Simulation summary

## (001) face of monoclinic HfO₂, reconstructed while bare and then modified by replacing O with 2 Br at 0.9 per nm², recoil ejection of Br from the surface, outermost Br coordinated to 1 Hf of the surface, one run after a 6.005 eV kick straight out along the normal, lateral cell area 1.06 nm², 0 K
r2SCAN molecular dynamics results
remark: the fragment may still share charge with the slab where its flight was stopped
E_⊥(Br) at t = 138.26 fs: 1.21 eV